First-principles data

Task: estimate the scalar-relativistic r²SCAN result for the Rb–Rh pair (neutral atoms, isolated) (lowest electronic state found, the interaction energy over the bare nuclei's repulsion) (remark: not checked against measurements).
Answer: φ(r = 2.2 Å) -5.17e-05

Task: estimate the r²SCAN+rVV10 result for one Se atom on free-standing graphene with a six-atom hole (one ring) (remark: not checked against measurements; roughly relaxed, and needn't be a minimum or a saddle).
Answer: energy relative to the free atom (held at the neck of the widest channel) -4.03 eV

Q: What does scalar-relativistic CCSD(T) give for the He–Ag pair (neutral atoms, isolated) (lowest electronic state found, classical scattering by the repulsive part of the potential, by centre-of-mass energy) (remark: not checked against measurements)?
A: The σ_MT(E = 100 eV) is 1.57 Å², the σ_MT(E = 300 eV) is 0.803 Å², the σ_MT(E = 1000 eV) is 0.341 Å² and the σ_MT(E = 3000 eV) is 0.124 Å².

Task: estimate the r²SCAN result for an O atom (bonded to 3 Zn; 3.35 Å from the defect) at an O vacancy holding one H (charge +1; as H on metal; the missing O was bonded to 1 In, 1 Ga and 2 Zn; nearest metals Ga at 1.8 Å, Zn at 2.0 Å, Zn at 2.4 Å, In at 2.6 Å and Zn at 3.5 Å) in amorphous In-Ga-Zn oxide (In:Ga:Zn = 2:1:3) (remark: not checked against measurements; a learned potential made the glass; without the cell's charged background, about 0.2 eV higher per unit of positive charge; with the core hole its sign may differ).
Answer: O 1s binding energy shift in the initial-state approximation, relative to the O mean in the pristine film -0.14 eV and initial-state O 1s core-level binding energy shift relative to the same atom in the defect-free structure 0.01 eV

Q: What does r²SCAN+rVV10//rev-vdW-DF2 give for solid Ir(C7H5O2)(CO)2 (C7H5O2 has SMILES O=c1cccccc1[O-]) (molecular crystal, space group P21/c, 4 formula units per primitive cell, hypothetical packing copied from the Rh analogue) (remark: the same calculation in rev-vdW-DF2 missed its lab check on differences between like compounds)?
A: The sublimation energy at 0 K without ZPE is 127.2 kJ/mol and the ΔH_sub(298 K) estimated as ΔE_static − 2RT is 122.3 kJ/mol.

Q: What does transition-state theory on r²SCAN+rVV10 give for the reaction Mo(NMe2)4 → C8H23MoN4* + H* (by C-H scission; Mo(NMe2)4 = tetrakis(dimethylamido)molybdenum) at a full inhibitor layer of acetic acid (bound by AcOH → C2H3O* + O* + ½ H2; 3.9 per nm²) on bare molybdenum(110) (1.54 nm² cell, gas at 10 Pa) (remark: not checked against measurements; a product has no bond to the surface, and might desorb; an unconfirmed saddle; with estimated vibrations)?
A: The common logarithm of the rate coefficient for the reverse process (per second) at 250 °C is 6.2.

Q: What does r²SCAN give for an O vacancy holding one H (charge 0; as H on metal; the missing O was bonded to 3 Ga; nearest metals Ga at 1.8 Å, Ga at 2.0 Å, Ga at 2.1 Å, Ga at 3.2 Å and Ga at 3.4 Å) in amorphous gallium zinc oxide with an atomic Ga:Zn ratio of 5:1 (remark: not checked against measurements; a learned potential made the glass; it may ionize in a larger cell; this form is never the stable one in HSE06)?
A: The square root of the second central moment of the full EPR spectrum due to In, Ga and H hyperfine interactions is 174.4 mT, the standard deviation σ of the entire In, Ga and H hyperfine pattern in ESR after removing the nucleus with the largest contribution is 12.9 mT and the unpaired-spin participation ratio relative to the cell size (about 170 atoms) is 0.023.

Q: What does LAK on r²SCAN geometries give for a Zn atom (bonded to 4 O at 1.95 to 2.05 Å) in amorphous 1:1:4 indium-gallium-zinc oxide (defect-free, quenched sample 1) (remark: such values missed their lab check; a learned potential made the glass)?
A: The C_Q(⁶⁷Zn) is 19.1 MHz.

Task: estimate the HSE06-D3(BJ)//r²SCAN+rVV10 result for MoCl5 adsorbed on a full inhibitor layer of pivalic acid (bound by tBuCOOH + OH* → C5H9O2* + H2O; 2.8 per nm²) on amorphous SiO2 with 4.1 OH per nm² (1.45 nm² cell) (remark: not checked against measurements; one patch of a glass that a learned potential made; the slab has a lower form).
Answer: adsorption energy for molecular (undissociated) adsorption, negative if favorable -0.97 eV

Q: What does PBE0-D3(BJ)//ωB97X-D3(BJ) give for the gas-phase dissociative ionization e⁻ + AlH2(OMe) → AlH2 + OCH3⁺ (rearranged) + 2 e⁻ (remark: not checked against measurements)?
A: The E_th (thermochemical, 0 K) is 12.01 eV.

Q: What does LAK on r²SCAN geometries give for an In atom (bonded to 5 O; 3.72 Å from the defect) at an O vacancy holding two H (charge 0; as two H on metals; the missing O was bonded to 2 Ga and 1 Zn; nearest metals Ga at 1.7 Å, Ga at 1.9 Å, Zn at 3.4 Å, In at 3.9 Å and Ga at 4.1 Å) in InGaZnO4 in a low-density amorphous state at 5.24 g/cm³ (remark: such values missed their lab check, which had only other elements; a learned potential made the glass)?
A: The C_Q (e²qQ/h) of ¹¹⁵In is 142 MHz.

Q: What does r²SCAN-D4/SMD//B3LYP-D4 give for the aqueous cleavage of the B-O bond of B(OH)2-OSi(OH)3 (a cluster model of borosilicate glass) by NH3 (3 further explicit waters, etchant at 1 mol/L, an alternative to the lowest path found, associative path) (remark: this method missed its lab check)?
A: The Gibbs free energy barrier at 25 °C (largest rise from the reactants or any preceding minimum) is 91.6 kJ/mol.

Q: What does r²SCAN give for a Zn atom (bonded to 4 O; 3.44 Å from the defect) at an O vacancy (charge +2; the missing O was bonded to 3 In and 2 Zn; nearest metals In at 2.0 Å, In at 2.4 Å, Zn at 2.5 Å, Zn at 2.7 Å and In at 2.7 Å) in amorphous In-Zn oxide (In:Zn = 1:1) (remark: not checked against measurements; a learned potential made the glass; without the cell's charged background, about 0.2 eV higher per unit of positive charge; with the core hole its sign may differ)?
A: The Zn 1s binding energy shift in the initial-state approximation, relative to the Zn mean in the pristine film is -0.17 eV and the initial-state Zn 1s core-level binding energy shift relative to the same atom in the defect-free structure is -0.08 eV.

Task: estimate the r²SCAN result for RuAl (CsCl prototype) with Al replaced by S at the Σ5 [001](310) STGB (1.18 solute atoms per nm²).
Answer: minimum S-Ru distance 2.30 Å, minimum S-Al distance 2.56 Å, net atomic charge of the S solute from Bader analysis -0.89 e and extra boundary-normal displacement of the grains compared with the clean boundary (positive = expansion) 0.02 Å

Q: What does RPBE ΔSCF on r²SCAN+rVV10 geometries give for a Cl atom (bonded to Zr, and to 2 Ru of the surface) of intact adsorbed ZrCl4 on O-precovered Ru(0001) (0.25 ML, hcp sites, 2×2) (coverage 0.99 per nm²) (remark: not checked against measurements)?
A: The ΔBE(Cl 2p3/2) vs. Cl bonded to Zr in ZrCl4(g) (adsorbate-free surface work function Φ added) is -2.04 eV.

Q: What does ωB97M-V//ωB97X-D3(BJ) give for gaseous SiClI (name: chloroiodosilylene)?
A: The ground state multiplicity M is 1.

Task: estimate the HSE06 on r²SCAN geometries result for an O atom (bonded to 4 In; 3.82 Å from the defect) at interstitial H (charge -1; as a hydroxyl; nearest metals In at 2.5 Å, Ga at 2.5 Å, In at 2.6 Å, In at 2.6 Å and In at 2.9 Å) in amorphous indium gallium oxide with an atomic In:Ga ratio of 2:1 (remark: such values missed their lab check; a learned potential made the glass; it may ionize in a larger cell; metals trap two of the electrons, and in HSE06 such forms are almost never as stable as charge +1; includes a lasting rearrangement of the glass).
Answer: electric quadrupole coupling constant C_Q of the O-17 nucleus 2.99 MHz

Task: estimate the optB88-vdW//rev-vdW-DF2 result for the elementary step CCHCHCCO* + * → CCHCHC* + CO* on Rh(211) (remark: the same calculation in rev-vdW-DF2 missed its lab check).
Answer: forward activation barrier from the adsorbed reactant 0.62 eV

Task: estimate the rev-vdW-DF2 result for AlH2(CH3)(ads) → AlH2(ads) + CH3(ads) on γ-TiAl(110) with Al termination.
Answer: d_TS(Al-C), breaking bond 2.71 Å, ν_imag of the transition state (magnitude, slab frozen) 103 cm⁻¹, net Bader charge on the adsorbate in the activated complex -1.56 e and zero-point energy correction to the forward activation energy -0.04 eV

Task: estimate the r²SCAN+rVV10 result for the reaction C3H7Cl2Si* + H2 → C3H8Cl2Si + H* at a full inhibitor layer of trichloro(propyl)silane (bound by Si(nPr)Cl3 → SiC3H7Cl2* + Cl*; 2.0 per nm²) on bare Cu(111) (1.48 nm² cell) (remark: this method missed its lab check on layers' densities and losses).
Answer: apparent activation energy relative to the separated reactants 0.51 eV, largest step barrier relative to a minimum on the path 0.61 eV, ΔE_rxn (separated reactants → adsorbed products) 0.06 eV, net reaction energy with reactants and products at infinite separation 0.99 eV and by-product desorption energy 0.92 eV

Q: What does r²SCAN give for a single N-for-O substitution in an amorphous oxide with cation composition In:Ga:Zn = 1:3:2 (at an O site originally bonded to Ga at 1.85 Å, In at 2.09 Å, In at 2.09 Å) (remark: a learned potential made the glass; not checked against measurements, and a related check on crystals missed; one site in one model)?
A: The E(+/-) - E_VBM is 1.28 eV.

Q: What does HSE06 ΔSCF on r²SCAN+rVV10 geometries give for an Al atom (in C2H6Al; bonded to 2 C, and to 2 N of the surface) of reacted AlMe3 (split into C2H6Al (on Al and N) and CH3 (on Al)) on bare, unpassivated (10-10) AlN (coverage 1.08 per nm²) (remark: not checked against measurements; other products may be lower)?
A: The ΔBE(Al 2p3/2) vs. Al bonded to 3 C in AlMe3(g) is -0.81 eV.

Q: What does PBEsol give for polar orthorhombic ZrO2 with Ge substituting for 6.25% of the cations ((111) film at +1% biaxial strain, one quasi-random Zr30Ge2O64 cell, uniform polarization reversal with oxygen crossing the cation planes, through Pbcm) (remark: the same calculation in r2SCAN+rVV10 missed its lab check; real films switch at far lower fields)?
A: The intrinsic switching field from the maximum slope of the energy path, forward is 16.7 MV/cm and the intrinsic coercive field from the maximum slope of the switching path, backward is 17.9 MV/cm.

Q: What does transition-state theory on ωB97M-V//r²SCAN+rVV10 give for the reaction O-H* + RuCpEt(CO)2 → O-RuEt(CO)2* + CpH (RuCpEt(CO)2 = dicarbonyl(cyclopentadienyl)(ethyl)ruthenium) on amorphous Al2O3 with 7.2 OH per 100 Å² of surface (1.11 nm² cell, gas at 10 Pa) (remark: r2SCAN+rVV10 missed its lab check on sticking probabilities; a higher saddle may lie on the way; includes a surface proton's move; one patch of a glass that a learned potential made; the slab has a lower form)?
A: The log10 of the net rate per site in s⁻¹ at 150 °C, ignoring competing reactions is -9.1, the log10 of the net rate per site in s⁻¹ at 250 °C, ignoring competing reactions is -7.7, the log10 of the net rate per site in s⁻¹ at 350 °C, ignoring competing reactions is -6.8 and the log10 of the net rate per site in s⁻¹ at 450 °C, ignoring competing reactions is -6.0.

Task: estimate the HSE06 result for the Sr_Hf defect in HfZrO4 (Pc, #7) (an ordered alloy, in its lowest form at each charge) (remark: not checked against measurements).
Answer: change in defect formation energy at -1.5% volumetric strain under hydrostatic deformation, charge state 0 302 meV, change in defect formation energy at +1.5% volumetric strain under hydrostatic deformation, charge state 0 -297 meV, formation energy at -2% (001) biaxial strain relative to the unstrained crystal, q = 0 379 meV, formation energy at +2% (001) biaxial strain relative to the unstrained crystal, q = 0 -373 meV, formation energy change ΔE_form of the defect in charge state 0 (uniaxial stress ∥ [100], -1% strain) 80 meV and formation energy change ΔE_form of the defect in charge state 0 (uniaxial stress ∥ [100], +1% strain) -79 meV

Task: estimate the r²SCAN result for interstitial H near the interface of Al2O3 on As-terminated In0.5Ga0.5As(001) (1.6 Å into the In0.5Ga0.5As from interface 2, the lower As-terminated (001) face of In0.5Ga0.5As against Al2O3, bonded to 1 As at charge +1, bonded to 1 As at charge -1, Fermi level at the VBM of In0.5Ga0.5As, against H2 molecules) (remark: one site in one model; not converged with the cell's size; not checked against measurements).
Answer: ΔH_f (q = -1) 0.72 eV

Task: estimate the rev-vdW-DF2//r²SCAN+rVV10 result for aniline adsorbed on chlorinated monoclinic HfO2(-111), with 2.3 terminal Cl and 6.9 bridging Cl per nm² (coverage 0.76 per nm², intact) (remark: not checked against measurements).
Answer: electronic adsorption energy ΔE_ads, exothermic negative -0.59 eV

Task: estimate the r²SCAN+rVV10 result for wurtzite AlN with Be on 6.25% of the cation sites and compensating vacancies on 2.08% of the N sites (stress-free, one quasi-random Al45Be3N47 cell) (remark: not checked against measurements).
Answer: cell parameter a 3.100 Å and c-axis length 4.950 Å

Q: What does transition-state theory on optB88-vdW//r²SCAN+rVV10 give for the reaction O-H* + HfCpCl3 → O-Hf(C5H5)Cl2* + HCl (HfCpCl3 = trichloro(cyclopentadienyl)hafnium) on amorphous TiO2 with 4.1 OH per 100 Å² of surface (1.46 nm² cell, gas at 10 Pa) (remark: r2SCAN+rVV10 missed its lab check on sticking probabilities; one patch of a glass that a learned potential made; with estimated vibrations)?
A: The Arrhenius E_a of the reaction from the adsorbed state at 250 °C is 0.45 eV, the log10[k(250 °C)/s⁻¹] for the adsorbed precursor state reacting is 8.7, the common logarithm of the rate coefficient for the reverse process (per second) at 250 °C is 10.9 and the log10 γ (γ = reaction probability per collision) at 250 °C is 0.0.

Task: estimate the ωB97X-D3(BJ) result for the protolytic elimination of H2 from SiH2Cl2 + CH3OH to form SiHCl2OCH3 in the gas phase.
Answer: entropy of the singlet transition state relative to the separated reactants at 298 K and 1 bar -159.0 J/(mol K) and ΔE_ZPE (singlet TS minus separated reactants) -5.0 kJ/mol

Q: What does LAK on r²SCAN geometries give for a Ga atom (bonded to 6 O at 1.90 to 2.27 Å) in amorphous 2:1:1 indium-gallium-zinc oxide (defect-free, quenched sample 3) (remark: such values missed their lab check; a learned potential made the glass)?
A: The C_Q(⁷¹Ga) is 10.1 MHz.

Task: estimate the B3LYP-D4/C-PCM result for the second intermediate formed during Si–N scission of the Si3N4 model cluster SiF3-NH2 by HF2⁻ in water (3 further explicit waters, etchant at 1 mol/L, associative path; at this point: adduct).
Answer: length of the Si–N bond to the leaving group 1.898 Å